Computed values

Compound & Space group & System & Theory & Theoretical widest gap near the Fermi level [eV] & Theoretical gap between filled and empty levels [eV] \\
\hline
NbSr3LiO6 & R-3c, rhombohedral & - & mBEEF & 3.915 & 3.915 \\
B4PAsSb2 & I-42m, tetragonal & - & PBEsol & 0.644 & 0.644 \\
Ca6ZrSe8 & I4/mmm & I substituting for Se (6-fold site), 1 in 16 & AM05 & 1.683 & 0.000 \\
Sr3SeTe2 & C2/m, monoclinic & point defect S_Se, site fraction 1/5 & r²SCAN & 2.164 & 2.164 \\